Computed values

Q: What does r²SCAN give for cubic NbO₃Sr (uniaxially strained by -1.5% along [110], zero transverse strain)?
A: The calculated VBM–CBM gap is 0.00 eV.